First-principles data

At the PBEsol level, hexagonal Hf6 Ni1 Sb2 (P-62m) shows a bulk modulus B0 of 135 GPa.
At the r2SCAN level, tetragonal Mn2 Nb1 Pd9 (P4/mmm) shows a formation energy from the elements of -0.39 eV atom⁻¹.
According to PBEsol, a dilute solid solution of copper in orthorhombic C3 Ta2 Ti1 (Immm) has a solution energy of Cu of 2.36 eV, a copper solution energy E_sol at saturation of 2.36 eV, a change in supercell volume due to one Cu atom of 8.3 Å3 and a ΔH_sol(saturation) − ΔH_sol(elemental reference) of 0.00 eV.
At the r2SCAN level, monoclinic P1 Pd8 Zn2 (C2/m) shows a formation energy from the elements of -0.41 eV atom⁻¹.
At the r2SCAN level, tetragonal N1 Zr2(301) surface (P4₂/mnm) shows a work function φ of 3.09 eV.
At the r2SCAN level, monoclinic Ge2 Mn13 (C2/m) shows a formation energy from the elements of -0.07 eV atom⁻¹.
According to r2SCAN, ZrMnGe (P-62m) has an E_surf for the lowest-energy termination of the most easily formed face of 1.68 J/m2 and a work function Φ for the most stable facet and termination of 4.33 eV.
According to r2SCAN, an interstitial Ar atom in rhombohedral Ba1 Gd1 O2 (R-3m) (remark: with one O atom pushed out of its site, with the framework broken) has a binding energy of a single interstitial Ar atom of -5.60 eV.
At the HSE06 level, rhombohedral Bi2 Sn1 Te4 (R-3m) shows a calculated Eg (direct) of 0.85 eV.
According to the study of a defect (r2SCAN, against HSE06's band edges), an As substitutional on Se in tetragonal Ag1 Cu1 Hg1 Se4 Si1 (I-4) has a defect formation energy at mid-gap under the most favorable growth conditions of 0.85 eV.
At the r2SCAN+rVV10 level, rhombohedral Br6 Ca2 Sn1(0001) surface (R-3m) shows an E_vac − E_VBM of 6.55 eV.
At the r2SCAN+U level, orthorhombic Fe1 Li3 O3 (Pnma) shows a theoretical density of 2.98 g/cc and an energy relative to competing phases of 34 meV per atom.
At the r2SCAN level, monoclinic Ga10 Ge2 O19 (Pm) shows an average volume per atom of 12.6 A^3/atom.
According to HSE06, trigonal Na1 O6 Te1 V1 (P-31c) has a calculated Eg (direct) of 3.13 eV.
At the r2SCAN+rVV10 level, hexagonal P1 Si1 (P6₃/mmc) shows a theoretical density of 2.38 g/cc, an energy relative to competing phases of -39 meV per atom and a cohesion energy of 4.35 eV atom⁻¹. Measurements on P1 Si1 (Cmc21) find a density of 2.4 g/cm³ (powder).
According to the study of a defect (r2SCAN+rVV10, against HSE06's band edges), an interstitial Se atom in tetragonal Ga1 In3 Sb4 (I-42m) has a defect formation energy at mid-gap under the most favorable growth conditions of 2.05 eV and a midgap interstitial formation energy E_form relative to the elemental phase of 1.11 eV.
According to HSE06, triclinic K4 O4 Zr1 (P-1) has a calculated bandgap energy of 4.49 eV.
According to r2SCAN, rhombohedral C2 N2 Ta1 Ti3 (R-3m) has an average volume per atom of 10.1 A^3/atom.
According to r2SCAN+rVV10, triclinic Cs2 O2 Pb1 (P-1) has a theoretical density of 6.07 g/cc, an energy relative to competing phases of -15 meV per atom and a cohesion energy of 3.50 eV atom⁻¹.
At the r2SCAN level, monoclinic Al3 Cr4 Ga1 Mg4 S16 (P2/m) shows an average volume per atom of 18.9 A^3/atom.
At the r2SCAN+rVV10 level, pyrite-type CdSe2 (Pa-3) shows an average volume per atom of 24.4 A^3/atom.
According to r2SCAN, monoclinic S7 Sc5 (C2/m) has a theoretical density of 3.22 g/cc, an energy relative to competing phases of 51 meV per atom, a cohesion energy of 5.56 eV atom⁻¹ and a total DOS at the Fermi energy of 0.17 per eV per atom.
At the r2SCAN level, Sc3Ge4 (Cmcm) shows a theoretical density of 5.32 g/cc, an energy relative to competing phases of 26 meV per atom, a cohesion energy of 4.68 eV atom⁻¹ and a total DOS at the Fermi energy of 0.30 per eV per atom.
At the RPBE level, orthorhombic Cu1 Si1 Ti1(210) surface (Pnma) (remark: on (210), N next to Ti, H to Si and Ti) shows an activation barrier Ea for dissociating gaseous NH₃ on the surface, calculated with the RPBE functional of 0.28 eV, a dissociation barrier of adsorbed NH₃ (RPBE) of 1.20 eV and a NH₃ dissociation TS energy (RPBE) of 0.284 eV.